Relaxed structures from a DFT study of an ordered monolayer of the carboxylic acid C8H8O2 (R-COOH → RCOO* + ½ H2, R = benzyl) on bare Rh(111)

They can include metastable forms, forms that only their symmetry keeps from distorting, and reference structures, such as a clean host or a free molecule. Many lattices were held, and may come from another functional. Learned potentials proposed many of the starting structures, and made any amorphous part.

A slab (16 C, 14 H, 4 O and 28 Rh atoms), relaxed in rev-vdW-DF2 with the first 14 atoms held:
62
Lattice="-1.3393 6.9591 0 -5.3571 -4.6394 0 0 0 36" pbc="T T F"
Rh -5.357 -3.093 1
Rh -4.018 -0.773 1
Rh -1.339 -0.773 1
Rh -5.357 1.546 1
Rh -2.679 1.546 1
Rh -4.018 3.866 1
Rh -1.339 3.866 1
Rh -5.357 -1.546 3.187
Rh -2.679 -1.546 3.187
Rh -4.018 0.773 3.187
Rh -1.339 0.773 3.187
Rh -5.357 3.093 3.187
Rh -2.679 3.093 3.187
Rh -1.339 5.413 3.187
Rh -4.023 -2.315 5.33
Rh -5.362 0.005 5.379
Rh -2.667 0.006 5.379
Rh -4.018 2.316 5.35
Rh -1.349 2.326 5.389
Rh -2.677 4.642 5.358
Rh -1.341 6.948 5.388
Rh -5.346 -3.079 7.503
Rh -4.016 -0.801 7.502
Rh -4.039 3.881 7.473
Rh -1.344 -0.787 7.595
Rh -2.667 1.537 7.567
Rh -5.332 1.558 7.569
Rh -1.34 3.869 7.586
O -2.826 1.596 9.631
O -5.084 1.766 9.632
O -1.429 4.067 9.645
O -1.332 -0.986 9.675
C -3.94 1.884 10.185
C -1.988 5.055 10.241
H -4.547 -3.092 10.365
C -4.687 -3.225 11.443
H -2.895 -0.646 11.412
H -1.238 2.333 11.374
H -3.059 3.215 11.535
C -3.844 2.447 11.592
C -1.696 5.162 11.719
H -6.35 1.372 11.76
C -0.496 1.887 12.032
H -1.116 4.277 12.013
H -3.417 1.663 12.239
C -5.079 3.041 12.207
C -2.648 -0.885 12.45
C -2.772 5.445 12.739
H -4.484 -0.082 13.247
C -0.702 1.757 13.408
C -3.526 -0.552 13.484
C -5.285 2.92 13.588
H -1.623 2.125 13.87
C -2.475 5.132 14.075
C -5.088 -3.507 14.189
H -4.541 2.397 14.198
H -1.53 4.629 14.308
C -3.202 -0.824 14.814
C -2.004 -1.477 15.107
H -5.233 -3.611 15.267
H -3.897 -0.556 15.615
H -3.084 5.242 16.142

A slab (16 C, 14 H, 4 O and 28 Rh atoms), relaxed in rev-vdW-DF2 with the first 14 atoms held:
62
Lattice="-6.6964 -6.9591 0 4.0178 -2.3197 0 0 0 36" pbc="T T F"
Rh -2.678 -7.732 1
Rh -4.018 -5.413 1
Rh -1.339 -5.413 1
Rh -2.679 -3.093 1
Rh 0 -3.093 1
Rh 2.679 -3.093 1
Rh 1.339 -0.773 1
Rh -5.357 -6.186 3.187
Rh -2.678 -6.186 3.187
Rh 0 -6.186 3.187
Rh -1.339 -3.866 3.187
Rh 1.339 -3.866 3.187
Rh 0 -1.546 3.187
Rh 2.679 -1.546 3.187
Rh -0.007 -4.645 5.344
Rh -1.344 -2.311 5.349
Rh -4.027 -6.955 5.395
Rh -1.349 -6.966 5.36
Rh -2.676 -4.654 5.382
Rh 1.339 -2.315 5.353
Rh 0.001 -0.009 5.394
Rh -2.68 -7.733 7.493
Rh -2.661 -3.079 7.489
Rh -0.02 -3.104 7.471
Rh -4.015 -5.404 7.587
Rh -1.322 -5.396 7.577
Rh 2.668 -3.098 7.578
Rh 1.343 -0.778 7.615
O -4.178 -5.242 9.642
O 2.285 -3.141 9.621
O -1.171 -5.523 9.657
O 1.273 -1.107 9.707
C -0.808 -6.615 10.21
C 1.545 -2.256 10.188
H -0.133 -3.063 11.091
H -2.314 -7.314 11.406
H -2.17 -4.3 11.41
C 0.865 -2.739 11.459
H -0.095 -0.169 11.494
C -1.29 -6.933 11.607
H 1.384 -3.657 11.768
H -4.731 -5.474 11.97
C -1.884 -4.583 12.427
C 0.151 -0.526 12.495
C 0.682 -1.812 12.635
C -1.38 -5.869 12.669
H -2.421 -2.688 13.275
H -3.16 -7.999 13.495
C -2.022 -3.68 13.478
C -2.733 -8.997 13.614
C 0.98 -2.272 13.924
C -1.034 -6.219 13.982
H 1.387 -3.274 14.062
H -4.646 -4.894 14.179
C -1.691 -4.039 14.785
C 0.264 -0.179 14.893
C -1.196 -5.318 15.035
C 0.78 -1.465 15.044
H -1.816 -3.321 15.599
H -2.581 -8.817 15.762
H 1.032 -1.848 16.037
H -0.92 -5.617 16.05

A slab (16 C, 14 H, 4 O and 28 Rh atoms), relaxed in rev-vdW-DF2 with the first 14 atoms held:
62
Lattice="-1.3393 6.9591 0 -5.3571 -4.6394 0 0 0 36" pbc="T T F"
Rh -5.357 -3.093 1
Rh -4.018 -0.773 1
Rh -1.339 -0.773 1
Rh -5.357 1.546 1
Rh -2.679 1.546 1
Rh -4.018 3.866 1
Rh -1.339 3.866 1
Rh -5.357 -1.546 3.187
Rh -2.679 -1.546 3.187
Rh -4.018 0.773 3.187
Rh -1.339 0.773 3.187
Rh -5.357 3.093 3.187
Rh -2.679 3.093 3.187
Rh -1.339 5.413 3.187
Rh -1.343 2.317 5.345
Rh -4.013 -2.32 5.375
Rh -5.352 -0.012 5.358
Rh -2.678 0.013 5.393
Rh -0.015 -0.013 5.366
Rh -4.021 2.319 5.351
Rh -2.692 4.642 5.384
Rh -5.355 -3.097 7.497
Rh -5.38 1.534 7.488
Rh -1.312 3.868 7.496
Rh -4.02 -0.775 7.57
Rh -1.335 -0.775 7.609
Rh -2.658 1.571 7.561
Rh -4.022 3.832 7.569
O -3.869 -0.744 9.62
O -2.617 1.831 9.637
O -4.174 3.48 9.631
O -1.589 -0.854 9.685
C -2.744 -0.833 10.229
C -3.47 2.586 10.212
H -1.417 3.912 11.133
H -0.595 0.577 11.302
C -2.866 -1.047 11.718
C -3.697 2.37 11.689
H -2.674 -2.125 11.845
H -3.611 1.289 11.871
H -4.738 2.653 11.909
H -3.926 -0.912 11.978
C -1.641 3.816 12.203
C -0.858 0.443 12.355
C -2.752 3.084 12.634
C -1.981 -0.316 12.701
H -5.344 0.425 12.791
H -4.588 -2.977 13.08
C -6.179 -0.185 13.137
C -5.442 -3.601 13.357
C -3.02 3 14.009
C -2.319 -0.445 14.058
H -3.206 -1.025 14.335
H -3.892 2.433 14.352
C -1.073 4.34 14.503
C -0.402 0.87 14.703
C -2.18 3.61 14.937
C -1.532 0.129 15.052
H -5.78 0.203 15.225
H -5.145 -3.298 15.475
H -2.397 3.52 16.005
H -1.805 0.002 16.103

A slab (16 C, 14 H, 4 O and 32 Rh atoms), relaxed in rev-vdW-DF2 with the first 16 atoms held:
66
Lattice="-5.3571 -9.2788 0 4.0178 -2.3197 0 0 0 36" pbc="T T F"
Rh -1.339 -10.052 1
Rh -2.679 -7.732 1
Rh 0 -7.732 1
Rh -1.339 -5.413 1
Rh 1.339 -5.413 1
Rh 0 -3.093 1
Rh 2.679 -3.093 1
Rh 1.339 -0.773 1
Rh -4.018 -8.505 3.187
Rh -1.339 -8.505 3.187
Rh -2.679 -6.186 3.187
Rh 0 -6.186 3.187
Rh -1.339 -3.866 3.187
Rh 1.339 -3.866 3.187
Rh 0 -1.546 3.187
Rh 2.679 -1.546 3.187
Rh -2.662 -9.285 5.352
Rh -0.003 -9.282 5.355
Rh -1.336 -6.945 5.361
Rh -2.672 -4.635 5.365
Rh 0.006 -4.649 5.393
Rh 2.676 -4.635 5.4
Rh 1.342 -2.333 5.353
Rh 0.007 -0.009 5.36
Rh -4.002 -10.054 7.475
Rh -0.016 -7.752 7.488
Rh -2.676 -7.739 7.497
Rh 0.025 -3.08 7.501
Rh -1.33 -10.048 7.57
Rh -1.349 -5.422 7.575
Rh 1.346 -5.419 7.605
Rh 2.69 -3.081 7.602
O -1.215 -10.285 9.625
O -1.568 -5.339 9.628
O 1.415 -5.638 9.683
O 2.813 -2.85 9.673
C -1.81 -11.245 10.23
H -0.457 -7.717 10.223
C -2.141 -4.373 10.238
H 0.348 -2.113 10.454
H -2.702 -8.291 11.039
C -0.66 -7.657 11.298
H 0.923 -4.23 11.507
C 0.353 -2.169 11.546
C -1.63 -11.295 11.729
C -2.294 -4.519 11.737
C -1.936 -7.993 11.762
H -0.861 -10.551 11.991
H -1.568 -5.274 12.079
C 0.332 -7.232 12.184
H -2.01 -3.564 12.205
C 0.679 -3.384 12.152
H 2.785 -1.647 12.175
C 0.038 -1.047 12.319
C -2.225 -7.935 13.124
H -3.22 -8.195 13.494
C 0.686 -3.498 13.541
C 0.033 -7.181 13.556
C 0.06 -1.167 13.718
C -1.231 -7.534 14.024
H 0.933 -4.449 14.017
H 0.811 -6.871 14.261
H 3.821 -2.618 14.332
C 0.378 -2.381 14.325
H -1.448 -7.487 15.095
H 0.38 -2.458 15.416

A slab (16 C, 14 H, 4 O and 32 Rh atoms), relaxed in rev-vdW-DF2 with the first 16 atoms held:
66
Lattice="-6.6964 2.3197 0 -1.3393 -6.9591 0 0 0 36" pbc="T T F"
Rh -4.018 -5.413 1
Rh -1.339 -5.413 1
Rh -5.357 -3.093 1
Rh -2.679 -3.093 1
Rh -6.696 -0.773 1
Rh -4.018 -0.773 1
Rh -1.339 -0.773 1
Rh -5.357 1.546 1
Rh -2.679 -6.186 3.187
Rh -6.696 -3.866 3.187
Rh -4.018 -3.866 3.187
Rh -1.339 -3.866 3.187
Rh -5.357 -1.546 3.187
Rh -2.679 -1.546 3.187
Rh -6.696 0.773 3.187
Rh -4.018 0.773 3.187
Rh -4.018 -2.313 5.323
Rh -2.687 -4.65 5.351
Rh -5.362 -4.645 5.358
Rh -6.702 -2.31 5.356
Rh -1.343 -2.319 5.355
Rh -5.37 0 5.38
Rh -2.672 0.005 5.381
Rh -6.689 2.305 5.387
Rh -1.336 -5.405 7.494
Rh -5.358 -3.071 7.487
Rh -2.707 -3.101 7.476
Rh -4.024 -0.807 7.495
Rh -4.011 -5.404 7.57
Rh -6.72 -0.785 7.586
Rh -1.343 -0.777 7.562
Rh -5.328 1.551 7.579
O -4.14 -5.186 9.634
O -1.305 -0.932 9.618
O -7.061 -0.686 9.641
O -5.047 1.449 9.655
C -5.272 -5.259 10.226
C -0.891 -1.984 10.209
H -3.471 -1.888 10.33
H -7.224 -3.468 10.5
H -5.688 -1.523 11.284
C -3.562 -1.744 11.413
H -2.443 -4.721 11.56
C -7.372 -3.606 11.575
C -5.26 -5.026 11.723
C -1.042 -2.035 11.708
H -4.393 -4.38 11.936
H -0.728 -3.033 12.047
C -4.83 -1.537 11.957
H -0.329 -1.307 12.13
C -1.767 -5.308 12.184
C -2.428 -1.755 12.232
H -3.707 0.959 12.202
C -6.493 -4.398 12.322
C -4.987 -1.356 13.332
C -1.988 -5.449 13.555
C -2.594 -1.567 13.613
C -6.723 -4.541 13.698
H -5.983 -1.212 13.761
H -2.843 -4.96 14.029
C -3.862 -1.374 14.161
H -6.042 -5.159 14.292
C -7.804 -3.907 14.313
H -1.712 -1.569 14.26
H -3.972 -1.235 15.24
H -1.268 -6.348 15.387

A slab (16 C, 14 H, 4 O and 32 Rh atoms), relaxed in rev-vdW-DF2 with the first 16 atoms held:
66
Lattice="-9.3749 2.3197 0 -2.6785 -4.6394 0 0 0 36" pbc="T T F"
Rh -8.036 -3.093 1
Rh -5.357 -3.093 1
Rh -2.679 -3.093 1
Rh -9.375 -0.773 1
Rh -6.696 -0.773 1
Rh -4.018 -0.773 1
Rh -1.339 -0.773 1
Rh -8.036 1.546 1
Rh -4.018 -3.866 3.187
Rh -10.714 -1.547 3.187
Rh -8.036 -1.546 3.187
Rh -5.357 -1.547 3.187
Rh -2.679 -1.547 3.187
Rh -9.375 0.773 3.187
Rh -6.696 0.773 3.187
Rh -4.018 0.773 3.187
Rh -6.699 -2.317 5.329
Rh -9.383 -2.319 5.366
Rh -4.008 -2.318 5.352
Rh -10.704 0.001 5.388
Rh -8.049 0.008 5.395
Rh -5.351 -0.003 5.357
Rh -2.672 -0.002 5.361
Rh -9.377 2.313 5.393
Rh -8.015 -3.097 7.487
Rh -5.369 -3.071 7.49
Rh -2.704 -3.098 7.495
Rh -6.686 -0.785 7.499
Rh -9.368 -0.788 7.601
Rh -4.029 -0.772 7.566
Rh -1.362 -0.765 7.606
Rh -8.03 1.547 7.595
O -3.89 -0.754 9.619
O -9.306 -1.055 9.673
O -1.613 -0.692 9.678
O -7.82 1.649 9.66
H -5.997 -2.874 10.194
C -9.787 -2.095 10.237
C -2.767 -0.68 10.228
H -6.351 -0.589 11.014
C -5.945 -2.687 11.276
H -9.359 0.394 11.416
H -8.367 -2.785 11.594
C -9.406 -2.401 11.67
C -6.146 -1.383 11.739
C -2.84 -0.531 11.724
H -7.343 1.389 11.994
H -3.692 -1.131 12.085
C -5.695 -3.734 12.169
H -1.929 -0.947 12.167
C -9.394 0.049 12.453
C -9.432 -1.321 12.727
C -6.083 -1.11 13.104
H -9.374 2.047 13.276
C -5.626 -3.446 13.542
H -6.239 -0.095 13.473
C -9.398 0.977 13.503
C -5.814 -2.144 14.006
C -9.453 -1.735 14.069
H -2.749 0.382 14.25
H -9.473 -2.803 14.302
C -9.427 0.557 14.831
H -5.761 -1.935 15.077
C -9.449 -0.812 15.112
H -9.426 1.291 15.641
H -9.467 -1.163 16.147

A slab (8 C, 7 H, 2 O and 20 Rh atoms), relaxed in rev-vdW-DF2 with the first 10 atoms held:
37
Lattice="-5.3571 -4.6394 0 4.0178 -2.3197 0 0 0 36" pbc="T T F"
Rh -1.339 -5.413 1
Rh -2.679 -3.093 1
Rh 0 -3.093 1
Rh 2.679 -3.093 1
Rh 1.339 -0.773 1
Rh -4.018 -3.866 3.187
Rh -1.339 -3.866 3.187
Rh 1.339 -3.866 3.187
Rh 0 -1.547 3.187
Rh 2.679 -1.547 3.187
Rh -2.682 -4.632 5.34
Rh -0.001 -4.631 5.364
Rh -1.327 -2.316 5.393
Rh 1.337 -2.323 5.364
Rh 4.007 -2.326 5.367
Rh -4.01 -5.386 7.501
Rh -1.342 -5.413 7.515
Rh -2.682 -3.122 7.507
Rh 0.003 -3.106 7.604
Rh 2.679 -3.087 7.585
O 2.492 -2.997 9.635
O 0.223 -3.139 9.683
H -3.901 -5.137 10.172
C 1.367 -3.007 10.24
H -0.529 -5.177 10.835
C -4.211 -4.953 11.21
C -0.545 -5.975 11.584
C 1.404 -2.799 11.736
H 2.411 -3.067 12.096
C 1.073 -1.37 12.124
H 0.681 -3.485 12.204
C -0.945 -5.708 12.895
H -1.254 -4.699 13.184
C 0.676 -1.091 13.44
C -5.009 -4.429 13.826
H 0.614 -1.908 14.166
H -1.313 -6.552 14.852

A slab (8 C, 7 H, 2 O and 20 Rh atoms), relaxed in rev-vdW-DF2 with the first 10 atoms held:
37
Lattice="-5.3571 -4.6394 0 4.0178 -2.3197 0 0 0 36" pbc="T T F"
Rh -1.339 -5.413 1
Rh -2.679 -3.093 1
Rh 0 -3.093 1
Rh 2.679 -3.093 1
Rh 1.339 -0.773 1
Rh -4.018 -3.866 3.187
Rh -1.339 -3.866 3.187
Rh 1.339 -3.866 3.187
Rh 0 -1.547 3.187
Rh 2.679 -1.547 3.187
Rh 4.014 -2.318 5.339
Rh -2.679 -4.635 5.358
Rh 0.01 -4.638 5.389
Rh -1.341 -2.325 5.366
Rh 1.328 -2.33 5.369
Rh -1.345 -5.445 7.504
Rh 2.686 -3.068 7.504
Rh 1.336 -0.777 7.515
Rh -2.676 -3.106 7.581
Rh 0 -3.085 7.596
O -2.48 -3.204 9.641
O -0.207 -3.061 9.666
C -1.35 -3.157 10.233
H -0.703 -5.655 10.559
C -1.211 -5.776 11.522
H 0.312 -0.955 11.467
C -1.369 -3.251 11.741
C -0.051 -0.098 12.042
H -0.389 -2.91 12.112
H -2.143 -2.563 12.117
C -1.636 -4.654 12.243
C 3.363 -2.589 13.29
C -2.26 -4.833 13.483
H -0.778 -1.268 13.715
C -2.434 -6.114 14.007
H -2.623 -3.962 14.036
H 2.437 -1.602 14.978

A slab (8 C, 7 H, 2 O and 20 Rh atoms), relaxed in rev-vdW-DF2 with the first 10 atoms held:
37
Lattice="-5.3571 -4.6394 0 4.0178 -2.3197 0 0 0 36" pbc="T T F"
Rh -1.339 -5.413 1
Rh -2.679 -3.093 1
Rh 0 -3.093 1
Rh 2.679 -3.093 1
Rh 1.339 -0.773 1
Rh -4.018 -3.866 3.187
Rh -1.339 -3.866 3.187
Rh 1.339 -3.866 3.187
Rh 0 -1.547 3.187
Rh 2.679 -1.547 3.187
Rh 4.015 -2.318 5.339
Rh -2.678 -4.635 5.36
Rh 0.012 -4.638 5.387
Rh -1.341 -2.325 5.369
Rh 1.328 -2.329 5.37
Rh -1.343 -5.445 7.5
Rh 2.688 -3.069 7.505
Rh 1.337 -0.775 7.519
Rh -2.676 -3.102 7.59
Rh 0 -3.082 7.59
O -2.475 -3.232 9.657
O -0.201 -3.131 9.65
C -1.334 -3.269 10.227
H -2.173 -5.852 10.653
C -2.658 -5.612 11.606
H 1.548 -2.782 11.6
C -1.297 -3.491 11.727
H -0.301 -3.9 11.962
H -1.351 -2.498 12.208
C 1.786 -1.87 12.153
C -2.363 -4.41 12.262
C 1.17 -1.587 13.376
C -3.007 -4.12 13.469
H 0.464 -2.296 13.817
C -3.91 -5.026 14.031
H -2.791 -3.177 13.983
H -4.4 -4.792 14.977
